Calculated properties

compound  symmetry  system  theory  remark  result
zinc blende ZnTe  -  nickel-on-zinc substitution (Ni(Zn)), in its lowest form at each charge  DD-r²SCAN  not checked against measurements  relaxation volume in charge state 0 -3.4 Å3; slope of the defect formation energy versus biaxial strain in the (001) plane (tensile positive) for charge state 0 10 meV/%; strain sensitivity of the defect formation energy under [110] uniaxial tensile stress, signed minimum over orientations (q = 0) -4 meV/%; maximum ∂E_form/∂ε over orientations, uniaxial tension along [110] with lateral relaxation, charge state 0 14 meV/%
gaseous TiH2Cl  -  name: chlorodihydridotitanium  binary-encounter-Bethe (BEB) theory on G0W0 levels//ωB97X-D3(BJ)  not checked against measurements  Maxwellian-averaged ionization rate coefficient at an electron temperature of 2 eV 2.2e-16 m³/s; Maxwellian-averaged ionization rate coefficient at an electron temperature of 3 eV 1.9e-15 m³/s; Maxwellian-averaged ionization rate coefficient at an electron temperature of 5 eV 1.3e-14 m³/s; Maxwellian-averaged ionization rate coefficient at an electron temperature of 10 eV 6.3e-14 m³/s
reactant complex of the gas-phase reaction HfCpCl3 + Si(OH)(OSiH3)3 → Hf(OH)Cl3 + Si(OSiH3)3(cyclo[CHCHCHCHCH])  -  singlet; second reactant: a molecular model of a lone silanol; surface modeled: silica  ωB97X-D3(BJ)  -  distance between the Si and C atoms that become bonded in the reaction 3.98 Å; Mayer bond order for the silicon–carbon bond established in the course of the reaction 0.00
hydroxylated (101) face of α-cristobalite SiO2 with 4.9 OH nm⁻² present as single silanols  -  band of the symmetric C-H stretch of CH3 bonded to C (one mode per cell) at the reacting site after the step O-MoCl4* + AlEt3 → O-MoEtCl3* + AlEt2Cl (earlier: MoCl5 binds at O-H and loses Cl as HCl), 1.6 nm² cell  DFT-PBEsol  not checked against measurements; another conformer than in r2SCAN+rVV10; the product may have lower forms  infrared intensity per cell for polarization perpendicular to the surface 0.0 km/mol
wurtzite GaN  P63mc  manganese–oxygen defect pair (Mn(Ga)–O(N)), charge 0, spin 5/2, about Cs symmetry, nucleus: Mn with 3 N at 2.05 Å and 1 O at 2.16 Å, part of the defect and with the most spin  r²SCAN on HSE06 geometries  transition-metal guests' couplings missed their lab check; the orbital term is left out, and may be large  ⁵⁵Mn isotropic hyperfine coupling constant -65.5 MHz; ⁵⁵Mn anisotropic hyperfine coupling b (A∥ = a + 2b) -2.38 MHz
F-bearing amorphous Al2O3, rearranged  -  one impact of a neutral 25 eV H atom, incident along the normal, aimed at a point 0.1 Å from the highest Al atom, on a line that passes 0.84 Å from F 1.3 Å above the top and 0.10 Å from Al at the top, slab at 0 K, depths below the host's highest atom, negative above it  r²SCAN molecular dynamics  one trajectory, not a mean; a learned potential made the glass  depth coordinate of the projectile at time 5.6 fs -0.67 Å; depth coordinate of the projectile at time 6.6 fs -0.87 Å; depth coordinate of the projectile at time 8.6 fs -1.78 Å; depth coordinate of the projectile at time 10.5 fs -2.70 Å; depth coordinate of the projectile at time 11.5 fs -3.16 Å; depth coordinate of the projectile at time 13.4 fs -4.07 Å
baddeleyite (ZrO2)  -  magnesium–niobium defect pair (Mg(Zr)–Nb(Zr)), charge -2, spin 1/2, about C1 symmetry, nucleus: O with 3 Zr at 2.13 to 2.27 Å and 1 Nb at 2.19 Å, 2.19 Å from the atom with the most spin  DD-PBE0 on HSE06 geometries  the sign means little, as η is near 1  ¹⁷O C_Q 1.02 MHz
bare cubic TaN(100), distorted  -  O atom (bonded to C and Si, and to Ta of the surface) of intact adsorbed SiMe3(OMe), coverage 0.65 per nm²  r²SCAN on r²SCAN+rVV10 geometries  the thin slab distorts; the surface is metastable, as it has a lower form; at best metastable, as a reacted form is lower  ground-state Bader charge of O -1.38 e
[Y(H3SiO4)(OH)(H2O)6]⁺(aq)  -  square antiprismatic, singlet, ligand bound by 1 O, protonated at O ×3; ligand, in any protonation state: silicate  B3LYP-D4/C-PCM with 12 explicit outer waters  -  Y–O(ligand) distance (mean) 2.246 Å; mean Y–O(hydroxo) distance 2.306 Å; mean Y–O(water) bond distance 2.480 Å; number of H-bonds donated to outer-shell waters 12; number of H-bonds accepted from outer-shell waters 7
polar orthorhombic (Pca21) Hf0.5Zr0.5O2  -  clamped to the polar phase's (101) plane at 0% biaxial strain, in its own lowest orientation, one quasi-random Hf16Zr16O64 cell  r²SCAN+rVV10  -  average effective coordination number of Hf 6.8; mean bond length around Hf 2.133 Å; average effective coordination number of Zr 6.8; mean bond length around Zr 2.145 Å; average effective coordination number of O 3.4; mean bond length around O 2.138 Å
a-InGaZnO4 surface at a coverage of 6.9 OH/nm²  -  band of the Si-O stretch of O bonded to Ga and Si (mixed with the Ga-O stretch of O bonded to Ga and Si; one mode per cell) at the reacting site before the step O-H* + O-SiH3* → (O)2SiH2* + H2 (earlier: SiH3(NiPr2) binds at O-H and loses NiPr2 as HNiPr2), 1.2 nm² cell  rev-vdW-DF2  not checked against measurements; one small patch, and a learned potential made the glass  infrared intensity per cell for polarization perpendicular to the surface 16 km/mol
O vacancy with 2 N in place of 2 O beside it near the interface of amorphous Al2O3 on β-Ga2O3(-201)  -  1.1 Å into the β-Ga2O3 from interface 1  DFT-HSE06  one site in one model  total spin moment in charge state -2 0.00 μ_B
polar orthorhombic (Pca21) HfO2 with Y on 6.25% of the cation sites, Ce on 3.12% of the cation sites and compensating vacancies on 1.56% of the O sites  -  stress-free, one quasi-random Hf29Y2CeO63 cell, single domain, axis 1 the long one and 3 along the polarization as counted from fluorite  DFT (LDA)  not checked against measurements  C44 87 GPa; C55 88 GPa; C66 121 GPa
a free-standing (0001) film of 6 cation layers cut from wurtzite (P63mc) AlN  -  2×2 cell, with 1 × (NH2⁻ added on the positive face and H⁺ added on the negative face) per 33 Å² cell  PBEsol on r²SCAN+rVV10 geometries  not checked against measurements; unsure, as the film's gap is nearly or fully closed in r2SCAN+rVV10; without spin, though a triplet is lower in r2SCAN+rVV10; it may have no barrier to the lower form; sensitive to the arrangement of H; only metastable  vacuum-level shift on going from the negatively to the positively polarised face -2.85 eV
zinc blende GaAs  -  arsenic–vacancy defect pair (As(Ga)–V(Ga)), net spin 0 μB at charge -1 and 1 μB at charge -2  DFT-r2SCAN  such barriers missed their lab check, and real ones can be far lower  classical electron capture barrier at charge -1 from the configuration coordinate diagram 0.03 eV; Marcus barrier for electron capture in charge state -1 0.03 eV; Marcus barrier height for hole trapping at the defect with charge -2 1.15 eV
bare β-Si3N4 (0001) surface  -  C atom (bonded to H and 2 C, and to Si of the surface) of intact adsorbed Pt(MeCp)Me3, coverage 0.67 per nm²  r²SCAN+rVV10  the surface is metastable, as it has a lower form; partly dissociated, with a bond stretched by over 18%; at best metastable, as a reacted form is lower  d_C-H 1.10 Å; internuclear distance of the carbon-carbon bond 1.49 Å; C(adsorbate)-Si(surface) bond distance 1.89 Å; vertical distance above the highest heavy atom of the adsorbate-free surface 1.4 Å
reaction of SiH2I2 with H2O2 to form SiH2IOOH and HI in the gas phase  -  -  ωB97M-V//ωB97X-D3(BJ)  this method missed its lab check on activation energies; part of the path wasn't followed, so the barrier may be higher  activation enthalpy at 298 K relative to the separated reactants on the singlet surface 51.3 kJ/mol
a-In–Ga–Zn–O with cation ratio In:Ga:Zn = 1:1:2  -  In atom (bonded to 4 O at 2.06 to 2.16 Å), defect-free, quenched sample 8  DFT-r2SCAN  such values missed their lab check, which had only other elements; a learned potential made the glass  indium-115 quadrupolar coupling C_Q -251 MHz; electric field gradient asymmetry parameter 0.89
ordered In0.5Al0.5P  P-4m2  boron-on-indium substitution (B(In)), with the pure elements as reservoirs  r²SCAN with HSE06 band edges  not checked against measurements  formation energy with the Fermi level at midgap 1.52 eV; ground-state defect charge for E_F − E_V = E_g/2 0.00 e
WC (tungsten carbide)  P-6m2  titanium-on-tungsten substitution (Ti(W))  DFT-r2SCAN  not checked against measurements; may not be converged with the cell's size  Ti impurity formation energy, referenced to bulk Ti and bulk W 0.11 eV
substitutional Ge_(1−x)Zn_x (Fd-3m, x = 3.12%, [Zn] = 1.4×10²¹ cm⁻³)  -  periodic array of neutral dopants, at the undoped r2SCAN lattice, no spin-orbit coupling, conduction band edge taken at L  LAK on r²SCAN geometries  not checked against measurements  valence band maximum relative to the Fermi level in the undoped crystal with the same hole density and a uniform neutralising background 0.712 eV
Ge  Fd-3m  ordered alloy with O on 1 of 16 Ge sites, neutral Ge15O cell of symmetry Imm2, in shear on (111) along [11-2], other stresses relaxed  DFT-PBEsol  not checked against measurements; the cell distorts with no load, and only one orientation of that was followed; earlier instabilities weren't tested  ideal shear strength (first maximum of the true stress) 3.47 GPa; engineering shear strain γ at the ideal shear strength 21 %; Δτ_ideal/τ_ideal(pure host) -26.6 %
monoclinic Ga2O3  -  carbon–silicon defect pair (C(O)–Si(Ga)), charge 0, spin 1/2, on the Ga site with 4 O at a mean 1.84 Å and the O site with 3 Ga at a mean 1.87 Å, about C1 symmetry, nucleus: C with 1 Si at 1.77 Å and 2 Ga at 1.89 to 1.94 Å, part of the defect and with the most spin  DFT-HSE06  -  smallest-magnitude principal component of the carbon-13 HFC tensor 6.23 MHz; intermediate-magnitude principal value of the ¹³C hyperfine tensor 7.37 MHz; largest-magnitude principal value of the ¹³C hyperfine tensor 215 MHz; core spin-polarisation contribution to the ¹³C Fermi contact term -80.2 MHz
monoclinic (P21/c) Hf0.5Zr0.5O2 with Sn on 6.25% of the cation sites  -  clamped to the polar phase's (111) plane at -2% biaxial strain, in its own lowest orientation, one quasi-random Hf15Zr15Sn2O64 cell  r²SCAN+rVV10  the monoclinic phase is strongly distorted  average effective coordination number of Sn 5.8; mean bond length around Sn 2.063 Å; average effective coordination number of Hf 6.4; mean bond length around Hf 2.110 Å; average effective coordination number of Zr 6.3; mean bond length around Zr 2.120 Å
ordered In0.75Al0.25As  P-43m  silver-on-aluminum substitution (Ag(Al)), an ordered alloy  r²SCAN+rVV10  -  nearest-neighbor Ag-As distance (charge state -1) 2.54 Å; magnitude of the Ag displacement from its lattice site for defect charge -1 0.01 Å; nearest-neighbor Ag-As distance (charge state -2) 2.54 Å; magnitude of the Ag displacement from its lattice site for defect charge -2 0.02 Å
bare Al(111)  -  surface Al atom (bonded to 9 Al, and to C of the adsorbate; 0.3 Å above the adsorbate-free surface's top heavy atom) beside intact adsorbed hexafluorobutadiene, coverage 0.91 per nm²  RPBE ΔSCF on r²SCAN+rVV10 geometries  its lab check passed, but had no case like this; at best metastable, as a reacted form is lower  Al 2p3/2 core-level binding energy relative to E_F (calibrated against one experimental peak) 72.59 eV; Al 2p3/2 CLS relative to the substrate component -0.06 eV
O-terminated TiN(111) (1 ML of O on the sites of the next N layer, with H on one third of the O atoms)  -  Ta atom (bonded to H and 5 Cl) of intact adsorbed TaCl5, coverage 1.08 per nm²  r²SCAN on r²SCAN+rVV10 geometries  an idealized termination; a bond of the surface opens  ground-state Bader charge of Ta 2.44 e; Bader charge of Ta with the core hole (hole charge included) 1.94 e; number of electrons gained by the adsorbate on core-hole formation from Bader analysis, which overestimates the charge transfer 1.14
gaseous P(OH)(OiPr)2  -  name: hydroxydiisopropoxyphosphine  PBE0-D3(BJ)//ωB97X-D3(BJ)  not checked against measurements  vertical ionization potential 8.86 eV; adiabatic ionization potential 7.74 eV; adiabatic EA with the anion optimized to a complex of weakly interacting fragments 0.16 eV; anion vertical detachment energy (anion consists of loosely bound fragments) 1.52 eV
initially bare VN(100), after replacing 3.0 N per nm² by 3 Cl each  -  reaction N(surface) + 3/2 Cl2(g) → 3 Cl(surface) + 1/2 N2(g), 0.67 nm² cell  r²SCAN+rVV10  not checked against measurements; a rebuilt layer, which a real surface needn't reach; its electronic state is in doubt  mean energy change of the reaction on going from zero to this coverage -4.94 eV
aqueous-phase hydrolysis of the Ge-Si linkage by water in the GeH2(SiH3)-SiH3 cluster representing SiGe  -  6 further explicit waters, in pure water, direct path with no adduct  r²SCAN-D4/SMD//B3LYP-D4  this method missed its lab check; the change with temperature is unreliable; rough, as its top isn't a saddle; ωB97M-V's barriers for Ge and SiGe are far above those from measured etch rates  log10 k (Eyring, per bond, k in s⁻¹, 80 °C, pure water) -16.1; log10 k (Eyring, per bond, k in s⁻¹, 160 °C, pure water) -12.3
amorphous In-Ga-Zn oxide (In:Ga:Zn = 1:4:1)  -  Ga atom (bonded to 4 O; 3.60 Å from the defect) at interstitial H (charge -1; as a hydroxyl; nearest metals In at 2.4 Å, Ga at 2.5 Å, Ga at 2.7 Å, In at 2.8 Å and In at 2.8 Å)  DFT-r2SCAN  not checked against measurements; a learned potential made the glass; metals trap two of the electrons, and in HSE06 such forms are almost never as stable as charge +1; includes a lasting rearrangement of the glass; without the cell's charged background, about 0.2 eV higher per unit of positive charge; with the core hole its sign may differ  Ga 1s BE shift (initial state only) vs. mean Ga BE of the defect-free film 0.24 eV; initial-state ΔBE(Ga 1s) vs. the same atom without the defect -0.08 eV
SiC  P63mc  interstitial Na at the C core of the Frank partial of vacancy type, 4H polytype, Burgers vector 1/4[0001], line along ⟨11-20⟩, fault plane (0001), lowest core structure found, one defect per 12.3 Å of line  DFT-r2SCAN  not checked against measurements  (+2/+1) transition level above the bulk valence band maximum for the defect at the dislocation core 0.75 eV; (+1/0) transition level above the bulk valence band maximum for the defect at the dislocation core 1.16 eV; (0/-1) transition level above the bulk valence band maximum for the defect at the dislocation core 1.64 eV